DFT-r2SCAN predicts that substitutional Cu at the Al site of the Σ5 (310)[001] symmetric tilt grain boundary in CsCl-type NiAl (substituting on the most open Al site, one solute atom per 0.78 nm²) (remark: not checked against measurements) has a segregation energy from a substitutional site in bulk NiAl (negative if bound) of 0.04 eV.